- dissociation of adsorbed N2 into 2 adsorbed N atoms on Ru(0001): optB88-vdW//rev-vdW-DF2 (remark: not checked against measurements) reaction energy E_rxn, non-interacting separate adsorbates -1.57 eV
- hexagonal molybdenum ditelluride, Si substitutional on Mo (Si_Mo): DFT-HSE06 nearest-neighbor Si-Te distance (charge state -2) 2.60 Å, off-centre displacement of the Si atom at charge -2 0.91 Å